Simulation summary

We ran PBEsol on a Heusler ScPd<sub>2</sub>Al(110) slab (6.7 Å film) and found that its specific surface energy is 1.43 J/m^2.

We ran LDA on the (010) surface of Ge3Se2Te [P21/m] (10.1 Å film) (remark: doubtful: it includes the strain energy of another functional's geometry) and found that its specific surface energy is 0.45 J/m^2.

We ran MACE-MPA-0 (machine-learned potential) on a PdNi<sub>4</sub>Cu<sub>4</sub>(001) slab [I4/mmm, No. 139] (5.3 Å film) and found that its specific surface energy is 1.76 J/m^2.

When an Y<sub>2</sub>RhAl<sub>4</sub>Ge<sub>2</sub>(100) slab [I4/mmm, No. 139] (8.3 Å film) is calculated with HISS (remark: doubtful: it includes the strain energy of another functional's geometry), the specific surface energy is 1.45 J/m^2.

We ran PET-OMat-S (machine-learned potential) on the (100) surface of VGa3 [I4/mmm] (3.7 Å film) and found that its specific surface energy is 1.26 J/m^2.

When a Ca<sub>5</sub>Zn<sub>4</sub>Ga(101) slab [P4/mmm, No. 123] (10.6 Å film) is calculated with PBEsol, the specific surface energy is 0.92 J/m^2.

When the (100) surface of LaRu2Si2N [I4/mmm] (8.1 Å film) is calculated with PBEsol, the specific surface energy is 2.08 J/m^2.

When a SrCa<sub>2</sub>Au<sub>3</sub>(101) slab [P4/mmm, No. 123] (13.8 Å film) is calculated with MS-B86bl (remark: doubtful: it includes the strain energy of another functional's geometry), the specific surface energy is 0.76 J/m^2.

When a Ni<sub>2</sub>HfSi(001) slab [Pmma, No. 51] (6.0 Å film) is calculated with SevenNet-l3i5 (machine-learned potential), the specific surface energy is 2.23 J/m^2.

When the (11-20) surface of Ba3Au [R-3m] (13.8 Å film) is calculated with HSE06 (remark: doubtful: it includes the strain energy of another functional's geometry), the specific surface energy is 0.37 J/m^2.

When a CaCu<sub>2</sub>Al(11-20) slab [R3m, No. 160] (6.3 Å film) is calculated with rev-vdW-DF2 (remark: doubtful: it includes the strain energy of another functional's geometry), the specific surface energy is 1.13 J/m^2.

When a RuRh<sub>3</sub>Co<sub>2</sub>(11-20) slab [P3m1, No. 156] (7.9 Å film) is calculated with MACE-MPA-0 (machine-learned potential), the specific surface energy is 2.46 J/m^2.